Computed values

## substrate-free single-layer h-BN, one impact of a neutral 25 eV Ar atom, incident along the normal, aimed at a point 0.1 Å from the highest B atom, on a line that passes 0.10 Å from B at the top and 1.38 Å from N at the top, slab at 0 K
r2SCAN molecular dynamics results
remark: not checked against measurements; one trajectory, not a mean
number of the slab's bonds left broken: 0.00

## free sheet of graphene, one impact of a neutral 15 eV Ar atom, incident along the normal, on a line that passes 1.10 Å from C at the top and 1.11 Å from C at the top, slab at 0 K
r2SCAN molecular dynamics results
remark: not checked against measurements; one trajectory, not a mean
number of the slab's bonds left broken: 0.00

## rearranged form of amorphous Si3N4 with NH2 and NH, one impact of a neutral 25 eV He atom, incident along the normal, on a line that passes 1.12 Å from N 4.2 Å below the top and 0.41 Å from Si 5.2 Å below the top, slab at 0 K
r2SCAN molecular dynamics results
remark: not checked against measurements; the pseudopotentials make the closest collision's repulsion too low; one trajectory, not a mean; a learned potential made the glass
number of the slab's bonds left broken: 0.00

## fluorinated monoclinic HfO2(-111), with 18.3 F per nm², after adding 3.1 HF per nm², one impact of a neutral 25 eV Ar atom, incident along the normal, aimed at a point 0.1 Å from the highest Hf atom, on a line that passes 0.82 Å from F 1.7 Å above the top and 0.10 Å from Hf at the top, slab at 0 K
r2SCAN molecular dynamics results
remark: not checked against measurements; a longer run might end differently; one trajectory, not a mean
number of the slab's bonds left broken (between the atoms that remain, after relaxing): 3
number of new bonds in the slab (between the atoms that remain, after relaxing): 2

## bare TiN(100), one impact of a neutral 25 eV Cl atom, incident along the normal, on a line that passes 1.08 Å from N at the top and 1.12 Å from Ti 0.2 Å below the top, slab at 0 K
r2SCAN molecular dynamics results
remark: not checked against measurements; an atom too slow to escape was removed all the same; one trajectory, not a mean
number of the slab's bonds left broken: 0.00